Calculated properties

thermal ALD of TiSi2 on Si/Ti-terminated C54-TiSi2(131) (axes a < b < c) from Ti(C6H6)2, then SiHCl3, then H2, doses: 10 Pa for 2 s then 100 Pa for 10 s then 100 Pa for 10 s, with 5 s purges
functional: a mean-field microkinetic model on rev-vdW-DF2 (worse than guessing on published processes)
remark: this model missed its lab check; the model has no sink for the precursor's carbon, so any that stays limits growth; some by-products' volatility is assumed; whether it grows is reversed if a metal atom can join or leave the film with one halogen; by-products leave only because the model's crowding weakens their binding; self-limited growth, with solid TiC favoured
net Si growth per cycle (300 °C): 0.61 atoms/nm²
net Ti growth per cycle (300 °C): 0.31 atoms/nm²